Task: estimate the r²SCAN result for the Ba-Ir-Zn compound BaIrZn3 (Pm-3m).
Answer: interband ε2 (3 eV) 7.9 and interband ε2 (5 eV) 8.2

Task: estimate the r²SCAN result for Co2AlSi2 (P-3m1).
Answer: interband ε2 (0.5 eV) 20, interband ε2 (0.75 eV) 23, interband ε2 (1 eV) 8.8, interband ε2 (1.25 eV) 9.5, interband ε2 (1.5 eV) 16 and interband ε2 (2 eV) 12

Q: What does r2SCAN+rVV10 give for the Gd-Fe-Bi compound Gd6FeBi2 (P-62m)?
A: The interband ε2 (3 eV) is 12 and the interband ε2 (5 eV) is 8.3.

Q: What does r²SCAN give for the Sr-Zn-Ga compound Sr3Zn2Ga9 (Immm)?
A: The interband ε2 (3 eV) is 15 and the interband ε2 (5 eV) is 4.8.